Simulation summary

With r2SCAN+rVV10, we obtain for a gain peak (mostly the bend of NH bonded to two Si; the lower in wavenumber of 2 such) in the infrared difference spectrum (after less before, reacting groups only, field normal to the surface, 20 cm-1 line width) of the step N-H* + Si(nPr)Cl3 → N-Si(nPr)Cl2* + HCl on β-Si$_3$N$_4$(0001) (NH$_2$: 6.0 nm⁻², NH: 6.0 nm⁻²) (computational cell 1.5 nm² in area) (remark: such values missed their lab check in r2SCAN+rVV10; the product may have lower forms) a harmonic normal-mode frequency of 1177 cm^-1.
Calculations on Pd on Si's site next to interstitial H in diamond cubic Si [Fd-3m] (charge +1, Cs symmetry, local vibrational mode: the highest of 2, mainly a stretch of Pd-H) with r2SCAN yield a mode frequency (harmonic) of 1550 cm^-1, a harmonic wavenumber for a supercell of 64 lattice sites with single-k-point sampling of 1487 cm^-1 and an ω$_{harm}$ (defect H → D) of 1101 cm^-1.
Calculations on the band of the O-H stretch of OH bonded to Si (one mode per cell) at the reacting site before the step O-H* + O-MoCl4* → (O)2MoCl3* + HCl (earlier: MoCl5 binds at O-H and loses Cl as HCl) on amorphous SiO$_2$ with a surface OH density of 4.1 nm⁻² (computational cell 1.5 nm² in area) with rev-vdW-DF2 (remark: such values missed their lab check in r2SCAN+rVV10; one small patch, and a learned potential made the glass) yield a harmonic normal-mode frequency of 3688 cm^-1.
With r2SCAN+rVV10, we obtain for the band of the Mo-O stretch of O bonded to two Hf and Mo (one mode per cell) at the reacting site after the step MoO2Cl2 → MoO2Cl* + Cl* on bare m-HfO$_2$(-111) (computational cell 1.3 nm² in area) (remark: such values missed their lab check in r2SCAN+rVV10; the product may have lower forms) a harmonic normal-mode frequency of 716 cm^-1.
With r2SCAN, we obtain for the aluminum-carbon pair (Al$_{Si}$–C$_{Si}$) in 4H-SiC (4H polytype, charge -1, C1 symmetry, local vibrational mode: the 2nd highest of 3, in a phonon gap) (remark: its lab check passed, but had no case like this) a mode frequency (harmonic) of 680 cm^-1 and a harmonic LVM frequency (defect carbon as ¹³C instead of ¹²C) of 677 cm^-1.